Calculations on the reaction CoCp(CO)2* → Co(cyclo[CCHCHCHCH])(CO)2* + H* on Si-terminated CoSi2(111) precovered with 3.4 (Cp) per nm² (1.49 nm² of surface per periodic cell) with RPBE//rev-vdW-DF2 (remark: the barrier may be far too high, as the path may not begin at the reactant's lowest pose; the surface itself rearranges; the layer rearranges into a higher form than its reference, and a lower one may exist; the search may have missed a lower arrangement of the layer) yield a transition-state energy referenced to the vapour-phase reactant of 3.92 eV.

With RPBE//rev-vdW-DF2, we obtain for CH3CH(CH3)OH* → CH3CH(CH3)O* + H* on Ir(111) precovered with 7.8 Cl/nm² (1.03 nm² of surface per periodic cell) (remark: the barrier may be too high, as the path starts above the reactants' lowest state; the search may have missed a lower arrangement of the layer) a transition-state energy referenced to the vapour-phase reactant of 2.30 eV and a change in apparent activation energy relative to the clean surface, both measured from the gas phase of 1.37 eV.